Relaxed structures from a DFT study of Ti on In's site at the In core of the 90° Shockley partial in InP (F-43m)

They can include metastable forms and reference structures, such as a clean host or a free molecule. Learned potentials proposed many of the starting structures, and made any amorphous part.

The defect in the dipole's cell (In287P288Ti, charge +2, net moment 1 μB), relaxed in r2SCAN:
576
Lattice="20.4103 -20.5032 0.021 22.9027 20.5032 -0.0398 0 0 16.707" pbc="T T T"
In 23.601 -16.64 0.013
P 11.416 -10.674 0.023
P 28.304 -7.261 0
In 8.961 -6.405 0.019
In 23.548 -6.399 -0.002
In 30.704 -6.426 0.022
P 30.784 -3.862 0.008
P 37.697 -3.93 -0.001
P 8.878 -3.846 0.021
In 3.967 -2.98 0.009
In 1.101 0.434 0.003
Ti 8.233 0.428 0.041
P 36.879 2.934 -0.007
P 22.067 2.991 -0.013
In 17.366 3.898 -0.004
In 24.486 3.868 -0.015
P 17.433 6.439 0.003
P 24.596 6.423 -0.008
P 31.879 6.358 0.038
In 34.304 7.244 -0.006
In 19.828 7.283 -0.006
In 27.017 7.267 -0.001
P 12.643 9.787 -0.014
P 19.841 9.832 0.002
P 27.052 9.83 -0.006
In 15.039 10.627 0.031
In 22.237 10.694 -0.01
In 29.47 10.679 0.008
P 29.444 13.247 -0.014
P 22.188 13.252 -0.016
In 17.393 14.026 -0.004
In 24.591 14.104 -0.02
In 19.643 17.493 -0.031
P 3.531 -0.444 0.064
In 31.863 3.778 0.112
P 15.007 13.174 0.087
In 14.508 0.589 0.17
In 33.188 -3.086 0.288
P 33.936 -0.615 0.902
In 11.999 0.594 1.458
P 36.01 -0.63 1.743
P 12.761 -3.731 1.942
In 12.675 -6.319 2.034
P 30.046 -0.496 2.003
In 25.384 0.448 1.989
In 40.857 0.448 2.043
P 11.407 3.036 2.019
In 6.747 3.885 2.031
In 13.771 3.948 2.047
In 9.061 7.29 2.027
P 17.627 -17.508 2.091
In 20.033 -16.645 2.098
P 19.911 -14.093 2.094
P 27.088 -14.075 2.057
In 15.028 -13.272 2.099
In 22.313 -13.235 2.095
P 15.037 -10.692 2.094
P 22.285 -10.68 2.088
P 29.448 -10.677 2.074
In 31.857 -9.893 2.086
In 10.215 -9.779 2.12
In 17.463 -9.83 2.095
In 24.684 -9.819 2.089
P 31.846 -7.358 2.091
P 17.52 -7.262 2.097
P 24.721 -7.265 2.084
P 10.236 -7.19 2.109
In 19.947 -6.408 2.09
In 27.12 -6.418 2.083
P 27.226 -3.861 2.073
P 5.246 -3.795 2.104
P 20.099 -3.847 2.093
In 36.517 -3.143 2.102
In 22.526 -2.969 2.077
In 29.623 -3.037 2.092
In 7.671 -2.911 2.118
In 15.285 -2.935 2.053
P 15.871 -0.437 2.091
P 22.941 -0.428 2.054
P 7.316 -0.324 2.141
In 4.795 0.448 2.099
In 18.256 0.431 2.088
P 4.387 2.983 2.066
P 18.499 2.983 2.079
P 25.701 2.994 2.061
In 35.543 3.716 2.08
In 28.159 3.825 2.072
In 20.897 3.859 2.079
P 35.506 6.314 2.07
P 21.002 6.414 2.083
P 28.238 6.393 2.081
P 13.834 6.476 2.08
In 30.673 7.235 2.132
In 16.242 7.268 2.089
In 23.405 7.285 2.082
P 16.244 9.81 2.113
P 23.439 9.845 2.081
P 30.704 9.818 2.096
In 18.637 10.665 2.091
In 25.851 10.704 2.082
P 18.589 13.216 2.093
P 25.823 13.27 2.072
In 20.975 14.087 2.075
In 28.239 14.135 2.078
P 20.846 16.643 2.057
In 23.231 17.512 2.05
P 22.858 20.059 2.054
In 34.227 -6.537 2.222
P 33.031 2.884 2.25
P 34.168 -4 2.41
In 32.351 0.415 2.649
P 12.31 -0.433 3.838
In 28.826 0.429 4.038
In 37.089 0.427 3.992
In 11.635 -2.899 4.092
P 26.439 -0.438 4.129
P 39.572 -0.438 4.058
P 14.916 2.978 4.113
P 36.85 2.969 4.149
P 7.865 3.1 4.144
In 39.289 3.837 4.132
In 10.244 3.96 4.108
P 10.252 6.492 4.118
P 24.453 16.655 4.141
In 19.644 17.526 4.133
P 21.235 -17.52 4.181
In 23.627 -16.654 4.189
P 16.275 -14.107 4.181
P 23.508 -14.105 4.179
In 25.902 -13.257 4.168
In 18.694 -13.247 4.181
P 11.421 -10.686 4.199
P 18.677 -10.687 4.178
P 25.858 -10.706 4.17
In 28.25 -9.867 4.167
In 13.835 -9.78 4.174
In 21.089 -9.83 4.177
P 21.141 -7.272 4.174
P 28.25 -7.328 4.172
P 13.864 -7.192 4.153
In 30.662 -6.59 4.185
In 16.314 -6.375 4.179
In 23.546 -6.403 4.171
In 9.027 -6.245 4.19
P 30.642 -4.067 4.164
P 37.709 -3.903 4.203
P 16.432 -3.807 4.183
P 23.686 -3.847 4.165
P 9.063 -3.625 4.193
In 3.952 -2.987 4.185
In 18.902 -2.974 4.174
In 26.092 -2.984 4.16
P 3.597 -0.436 4.17
P 19.343 -0.438 4.212
In 1.168 0.436 4.15
In 14.698 0.414 4.166
In 21.782 0.438 4.167
P 29.352 2.948 4.183
P 22.074 2.988 4.163
In 17.308 3.842 4.153
In 24.497 3.858 4.153
P 31.876 6.35 4.244
P 17.405 6.395 4.175
P 24.61 6.421 4.163
In 34.308 7.228 4.166
In 12.649 7.303 4.163
In 19.804 7.256 4.168
In 27.031 7.28 4.165
P 12.641 9.836 4.172
P 19.829 9.81 4.175
P 27.078 9.851 4.164
In 15.052 10.62 4.209
In 22.225 10.681 4.169
In 29.5 10.728 4.174
P 22.182 13.239 4.163
P 29.51 13.314 4.159
In 17.398 14.045 4.187
In 24.583 14.097 4.157
In 31.847 3.77 4.333
P 15.029 13.157 4.263
In 8.36 0.593 4.385
In 32.928 -3.123 4.489
P 32.252 -0.634 5.127
In 10.868 0.615 5.625
P 30.172 -0.631 5.948
P 36.129 -0.502 6.138
In 40.832 0.433 6.144
In 29.585 -3.125 6.238
In 25.347 0.461 6.244
P 11.417 3.056 6.168
In 20.882 3.845 6.247
In 13.798 3.89 6.187
In 28.123 3.855 6.243
P 13.832 6.432 6.235
In 9.063 7.291 6.22
P 25.806 13.243 6.244
In 20.977 14.096 6.248
In 28.219 14.1 6.242
P 20.843 16.655 6.225
In 23.23 17.523 6.227
P 22.871 20.074 6.188
P 17.605 -17.519 6.261
In 20.02 -16.661 6.267
P 19.904 -14.104 6.27
P 27.085 -14.064 6.275
In 15.071 -13.228 6.27
In 22.309 -13.248 6.268
P 15.053 -10.66 6.259
P 22.279 -10.691 6.266
P 29.451 -10.672 6.26
In 31.855 -9.868 6.287
In 10.213 -9.774 6.281
In 17.479 -9.818 6.265
In 24.678 -9.832 6.256
P 17.53 -7.256 6.256
P 24.71 -7.279 6.26
P 31.847 -7.332 6.298
P 10.228 -7.181 6.276
In 19.955 -6.407 6.26
In 27.11 -6.448 6.263
In 12.669 -6.32 6.262
P 27.191 -3.895 6.259
P 5.209 -3.846 6.265
P 20.104 -3.85 6.253
P 12.739 -3.731 6.266
In 22.529 -2.978 6.255
In 36.512 -3.049 6.275
In 7.616 -2.937 6.265
In 15.242 -2.945 6.294
P 7.037 -0.436 6.339
P 22.934 -0.437 6.259
In 4.655 0.434 6.314
In 18.129 0.435 6.288
P 4.383 2.984 6.264
P 18.466 2.978 6.25
P 25.68 3.004 6.252
In 35.638 3.841 6.281
In 6.747 3.896 6.262
P 20.992 6.402 6.256
P 28.227 6.415 6.262
P 35.556 6.402 6.256
In 16.232 7.257 6.263
In 23.399 7.269 6.25
In 30.659 7.263 6.307
P 16.243 9.801 6.296
P 23.432 9.828 6.255
P 30.698 9.839 6.27
In 18.638 10.653 6.263
In 25.843 10.681 6.252
P 18.598 13.202 6.265
In 34.24 -6.526 6.366
P 15.65 -0.398 6.377
P 33.218 2.939 6.432
P 34.194 -3.983 6.485
In 33.847 0.464 6.822
P 10.704 -0.417 8.047
In 29.124 0.436 8.19
In 37.371 0.402 8.17
In 25.89 -13.196 8.346
P 25.875 -10.651 8.349
In 28.277 -9.813 8.346
P 13.892 -7.236 8.33
In 16.334 -6.408 8.349
P 16.479 -3.848 8.344
P 23.695 -3.841 8.345
In 18.929 -2.994 8.347
In 26.102 -2.96 8.341
In 11.293 -2.931 8.269
P 19.335 -0.454 8.341
P 39.764 -0.451 8.281
P 26.633 -0.431 8.258
In 21.751 0.442 8.329
P 36.882 2.933 8.347
P 7.937 2.992 8.331
P 22.058 2.989 8.339
P 29.385 2.977 8.31
P 14.938 3.134 8.332
In 39.295 3.85 8.326
In 10.283 3.922 8.262
In 17.36 3.893 8.342
In 24.481 3.867 8.338
P 24.593 6.421 8.346
P 10.256 6.457 8.302
In 34.303 7.248 8.347
In 12.656 7.266 8.323
In 19.823 7.277 8.346
P 12.651 9.802 8.339
P 27.052 9.829 8.347
In 22.234 10.69 8.343
P 22.184 13.248 8.338
P 29.446 13.251 8.339
In 17.397 14.029 8.349
In 24.588 14.101 8.332
P 24.46 16.659 8.316
In 19.647 17.495 8.322
P 21.219 -17.521 8.359
In 23.608 -16.649 8.363
P 16.282 -14.094 8.363
P 23.51 -14.094 8.357
In 18.701 -13.24 8.361
P 11.413 -10.669 8.377
P 18.677 -10.679 8.357
In 13.841 -9.81 8.353
In 21.091 -9.825 8.355
P 21.139 -7.264 8.353
P 28.305 -7.261 8.353
In 8.956 -6.369 8.369
In 23.55 -6.403 8.351
In 30.705 -6.427 8.375
P 30.785 -3.862 8.361
P 37.7 -3.927 8.352
P 8.867 -3.802 8.369
In 3.966 -2.985 8.36
P 3.543 -0.445 8.418
In 1.114 0.43 8.355
In 8.254 0.435 8.399
P 17.423 6.434 8.354
P 31.879 6.359 8.392
In 27.016 7.266 8.352
P 19.836 9.827 8.355
In 15.046 10.635 8.384
In 29.472 10.683 8.361
P 15.01 13.181 8.441
In 14.641 0.629 8.493
In 31.863 3.779 8.466
In 33.189 -3.085 8.642
P 33.939 -0.614 9.256
In 11.931 0.631 9.996
P 36.012 -0.629 10.095
P 12.742 -3.741 10.296
In 25.379 0.447 10.341
P 17.629 -17.509 10.445
P 19.914 -14.095 10.448
P 27.082 -14.054 10.421
In 22.317 -13.237 10.445
P 15.036 -10.691 10.447
P 22.287 -10.682 10.441
P 29.45 -10.673 10.43
In 31.86 -9.89 10.44
In 17.464 -9.831 10.447
In 24.686 -9.822 10.442
P 31.847 -7.356 10.445
P 17.519 -7.262 10.45
P 24.723 -7.268 10.438
In 19.947 -6.41 10.442
In 27.122 -6.42 10.437
In 12.668 -6.327 10.389
P 27.228 -3.862 10.427
P 20.098 -3.848 10.445
In 15.259 -2.971 10.409
In 22.526 -2.972 10.429
In 29.624 -3.038 10.445
P 30.049 -0.497 10.357
P 22.933 -0.429 10.406
In 18.232 0.437 10.438
In 40.864 0.447 10.398
P 4.391 2.981 10.423
P 18.481 2.985 10.432
P 25.699 2.993 10.413
P 11.41 3.086 10.379
In 35.544 3.717 10.432
In 28.157 3.824 10.424
In 6.744 3.91 10.388
In 20.889 3.856 10.43
In 13.783 3.972 10.435
P 35.506 6.315 10.421
P 20.995 6.41 10.437
P 28.237 6.392 10.434
P 13.836 6.492 10.436
In 9.06 7.294 10.383
In 16.248 7.273 10.447
In 23.399 7.28 10.435
P 23.434 9.839 10.435
In 18.639 10.666 10.446
In 25.845 10.696 10.434
P 18.59 13.217 10.447
P 25.814 13.259 10.425
In 20.976 14.088 10.43
In 28.228 14.122 10.429
P 20.847 16.644 10.412
In 23.233 17.512 10.405
P 22.868 20.061 10.41
In 20.037 -16.648 10.451
In 15.029 -13.272 10.451
In 10.21 -9.772 10.471
P 10.225 -7.179 10.461
P 5.228 -3.817 10.46
In 36.519 -3.142 10.456
In 7.645 -2.924 10.491
P 15.816 -0.452 10.475
In 4.787 0.441 10.473
In 30.672 7.235 10.485
P 16.246 9.813 10.467
P 30.702 9.819 10.45
In 34.229 -6.536 10.576
P 7.249 -0.379 10.597
P 33.032 2.884 10.603
P 34.169 -3.999 10.764
In 32.353 0.415 11.002
P 12.328 -0.449 12.296
In 37.089 0.426 12.345
P 39.572 -0.439 12.41
In 28.827 0.428 12.389
P 21.235 -17.52 12.539
In 23.625 -16.651 12.535
P 16.276 -14.107 12.533
P 23.507 -14.102 12.535
In 25.899 -13.25 12.53
In 18.694 -13.248 12.532
P 11.421 -10.686 12.546
P 18.677 -10.688 12.53
P 25.857 -10.701 12.53
In 28.25 -9.866 12.522
In 13.834 -9.78 12.528
In 21.09 -9.831 12.528
P 21.141 -7.272 12.526
P 28.25 -7.327 12.527
P 13.863 -7.191 12.509
In 30.662 -6.59 12.54
In 16.314 -6.377 12.533
In 23.547 -6.404 12.523
P 30.642 -4.068 12.518
P 16.43 -3.806 12.536
P 23.687 -3.848 12.517
In 3.951 -2.986 12.538
In 18.901 -2.974 12.525
In 26.093 -2.985 12.512
In 11.623 -2.929 12.451
P 26.439 -0.438 12.479
In 1.164 0.436 12.517
In 21.765 0.438 12.514
P 29.352 2.948 12.535
P 14.92 2.989 12.488
P 22.07 2.987 12.513
P 36.85 2.969 12.502
P 7.861 3.106 12.504
In 17.317 3.847 12.524
In 39.289 3.837 12.484
In 24.494 3.857 12.504
In 10.244 3.962 12.498
P 17.405 6.399 12.535
P 24.608 6.42 12.516
P 10.252 6.492 12.475
In 34.308 7.228 12.516
In 12.65 7.304 12.526
In 19.805 7.257 12.526
In 27.029 7.279 12.519
P 12.641 9.836 12.528
P 19.829 9.811 12.53
P 27.077 9.85 12.518
In 22.226 10.682 12.524
In 29.499 10.726 12.53
P 22.182 13.24 12.517
P 29.507 13.313 12.513
In 17.398 14.045 12.541
In 24.583 14.098 12.511
P 24.452 16.656 12.498
In 19.643 17.525 12.488
In 9.024 -6.25 12.555
P 37.709 -3.903 12.558
P 9.055 -3.625 12.562
P 3.593 -0.435 12.55
P 19.316 -0.434 12.564
In 14.713 0.434 12.588
P 31.876 6.35 12.596
In 15.052 10.62 12.564
P 15.029 13.156 12.617
In 8.334 0.593 12.728
In 31.847 3.77 12.686
In 32.928 -3.123 12.843
P 32.252 -0.634 13.481
In 10.793 0.61 14.03
P 30.171 -0.63 14.301
P 36.127 -0.502 14.49
In 40.823 0.433 14.499
P 11.427 3.035 14.539
P 22.86 20.073 14.546
P 17.602 -17.518 14.616
In 20.016 -16.658 14.62
P 19.9 -14.102 14.624
P 27.086 -14.066 14.638
In 15.071 -13.228 14.623
In 22.304 -13.245 14.621
P 15.054 -10.661 14.612
P 22.276 -10.689 14.62
P 29.45 -10.673 14.615
In 31.854 -9.87 14.643
In 10.217 -9.784 14.633
In 17.479 -9.818 14.616
In 24.675 -9.828 14.613
P 17.531 -7.257 14.608
P 24.708 -7.276 14.615
P 10.235 -7.193 14.63
In 19.956 -6.406 14.611
In 27.109 -6.447 14.617
In 12.673 -6.321 14.622
P 27.19 -3.894 14.613
P 5.224 -3.822 14.621
P 20.104 -3.849 14.603
P 12.748 -3.724 14.624
In 29.584 -3.125 14.591
In 22.53 -2.977 14.606
In 36.51 -3.05 14.629
P 22.931 -0.435 14.601
In 25.345 0.461 14.591
P 4.38 2.998 14.621
P 18.477 2.979 14.611
P 25.679 3.005 14.603
In 20.888 3.846 14.603
In 35.637 3.841 14.633
In 6.747 3.895 14.62
In 13.817 3.877 14.589
In 28.122 3.854 14.595
P 13.828 6.422 14.594
P 20.997 6.405 14.611
P 28.227 6.415 14.615
P 35.555 6.401 14.608
In 9.063 7.291 14.577
In 16.228 7.254 14.626
In 23.403 7.273 14.604
P 23.437 9.833 14.609
P 30.699 9.837 14.625
In 18.636 10.651 14.619
In 25.849 10.689 14.606
P 18.597 13.201 14.619
P 25.815 13.254 14.598
In 20.976 14.095 14.602
In 28.229 14.113 14.596
P 20.841 16.654 14.58
In 23.228 17.523 14.582
P 31.846 -7.333 14.653
In 34.239 -6.527 14.721
In 7.64 -2.929 14.653
In 15.257 -2.928 14.651
In 18.123 0.437 14.663
In 4.643 0.456 14.685
In 30.659 7.261 14.66
P 16.241 9.798 14.651
P 34.193 -3.984 14.839
P 7.066 -0.389 14.84
P 15.659 -0.389 14.776
P 33.217 2.939 14.785
In 33.846 0.463 15.175
P 10.429 -0.485 16.404
In 29.122 0.437 16.542
In 37.366 0.402 16.523
In 11.296 -2.957 16.628
P 39.756 -0.453 16.636
P 26.631 -0.429 16.607
In 10.279 3.884 16.635
P 21.215 -17.517 16.712
P 16.279 -14.094 16.716
P 23.506 -14.088 16.712
In 18.698 -13.238 16.715
In 25.887 -13.196 16.704
P 18.675 -10.677 16.711
P 25.873 -10.651 16.704
In 13.842 -9.812 16.707
In 21.089 -9.822 16.709
In 28.275 -9.812 16.7
P 21.138 -7.262 16.706
P 13.897 -7.237 16.684
In 16.338 -6.405 16.703
P 16.487 -3.848 16.697
P 23.693 -3.837 16.698
In 18.934 -2.991 16.7
In 26.101 -2.958 16.694
P 19.358 -0.456 16.694
In 21.765 0.443 16.68
P 7.928 2.858 16.675
P 29.385 2.978 16.663
P 14.981 3.096 16.694
In 39.292 3.851 16.679
P 10.239 6.427 16.653
In 12.644 7.248 16.682
P 24.463 16.661 16.67
